Crystal, Case, Method, Remark, Energy relative to the polar Pca21 phase [meV per formula unit]
"tetragonal P42/nmc HfO2 with Al and W substituting 6.25% and 3.12% of the cations, respectively", "fully relaxed Hf29Al2WO64 supercell, one special quasi-random structure", r2SCAN+rVV10, "this method missed its lab check; the tetragonal cell is distorted, and is tetragonal only on average", 19.3
tetragonal (P42/nmc) Hf0.5Zr0.5O2 with Eu on 18.8% of the cation sites and compensating vacancies on 4.69% of the O sites, "stress-free, one quasi-random Hf13Zr13Eu6O61 cell", r²SCAN, "the same calculation in r2SCAN+rVV10 missed its lab check; the polar phase is strongly distorted; a more distorted form of the stress-free polar phase is lower; the tetragonal cell is distorted, and is tetragonal only on average; nearer to cubic than to tetragonal", -78.5
"Pbcn-phase HfO2 with Ca and Mo substituting 3.12% and 3.12% of the cations, respectively", "fully relaxed Hf30CaMoO64 supercell, one special quasi-random structure", r2SCAN+rVV10, not checked against measurements, 56.7
"tetragonal P42/nmc Hf0.5Zr0.5O2 with Sc and V substituting 9.38% and 9.38% of the cations, respectively", "fully relaxed Hf13Zr13Sc3V3O64 supercell, one special quasi-random structure", LDA, the same calculation in r2SCAN+rVV10 missed its lab check, -16.9
antipolar Pbca phase of ZrO2 with 6.25% cation-site Sc and 3.12% anion-site H substitution, "fully relaxed Zr30Sc2O62H2 supercell, one special quasi-random structure", r2SCAN+rVV10, not checked against measurements, -12.1
strontium-doped tetragonal Hf0.75Zr0.25O2 (space group P42/nmc) with Sr on 6.25% of its cation sites and compensating vacancies on 3.12% of its O sites, "fully relaxed Hf23Zr7Sr2O62 supercell, one special quasi-random structure", LDA, "the same calculation in r2SCAN+rVV10 missed its lab check; the tetragonal cell is distorted, and is tetragonal only on average", -25.8
"P42/nmc tetragonal Hf0.5Zr0.5O2:(Ta,N), Ta on 12.5% of cation sites, N on 6.25% of anion sites", "fully relaxed Hf14Zr14Ta4O60N4 supercell, one special quasi-random structure", r²SCAN, the same calculation in r2SCAN+rVV10 missed its lab check, 52.6
t-phase (P42/nmc) HfO2 with Sr dopants on 3.12% of cation sites and both compensating (1.56%) and uncompensated (3.12%) vacancies on the O sublattice, "fully relaxed Hf31SrO61 supercell, one special quasi-random structure", r2SCAN+rVV10, "this method missed its lab check; the tetragonal cell is distorted, and is tetragonal only on average", 37.1